Simulation summary

formula  system  method  remark  q for E_VBM ≤ EF ≤ E_CBM in a-Si3N4 [e]
Na interstitial near the SiO2/Si3N4 interface  1.6 Å into the amorphous SiO2 from interface 2, bonded to 3 O at charge +1  r²SCAN  one site in one model; shallow levels aren't counted  1